Mg on Hf's site next to Ta on Hf's site in monoclinic HfO2 [P21/c] (charge -2, spin 1/2, about C1 symmetry, nucleus: O with 3 Hf at 2.11 to 2.26 Å and 1 Ta at 2.21 Å, 2.21 Å from the atom with the most spin) was studied in hybrid DFT (HSE06), where its a$_{iso}$(¹⁷O) equals 0.50 MHz, its anisotropic ¹⁷O hyperfine coupling constant b (A∥ = a + 2b) equals -4.07 MHz, its net unpaired spin inside the atomic Voronoi polyhedron equals 0.042 electrons and its N$_{p}$↑ − N$_{p}$↓ in the atom's PAW sphere equals 0.008 electrons. Titanium substituting for zirconium ($\mathrm{Ti_{Zr}}$) in monoclinic ZrO$_{2}$ (charge -1, spin 1/2, about C1 symmetry, nucleus: O with 3 Zr at 2.13 to 2.25 Å and 1 Ti at 2.20 Å, 2.2 Å from the atom with the most spin) was studied in hybrid DFT (HSE06), where its a$_{iso}$(¹⁷O) equals 2.27 MHz, its anisotropic ¹⁷O hyperfine coupling constant b (A∥ = a + 2b) equals -1.40 MHz, its C$_{Q}$(¹⁷O) equals -0.59 MHz, its electric field gradient asymmetry parameter equals 0.84, its net unpaired spin inside the atomic Voronoi polyhedron equals 0.010 electrons and its N$_{p}$↑ − N$_{p}$↓ in the atom's PAW sphere equals -0.001 electrons. Beryllium substituting for aluminum ($\mathrm{Be_{Al}}$) in corundum (Al$_{2}$O$_{3}$) (charge +2, spin 3/2, about C3 symmetry, nucleus: O with 3 Al at 1.89 to 2.00 Å, with the most spin, mean of 3 alike) was studied in hybrid DFT (HSE06), where its a$_{iso}$(¹⁷O) equals -18.0 MHz, its anisotropic ¹⁷O hyperfine coupling constant b (A∥ = a + 2b) equals -39.5 MHz, its C$_{Q}$(¹⁷O) equals -12.3 MHz, its electric field gradient asymmetry parameter equals 0.14, its net unpaired spin inside the atomic Voronoi polyhedron equals 0.781 electrons and its net s-electron spin within the atom's projector augmented-wave sphere equals 0.012 electrons.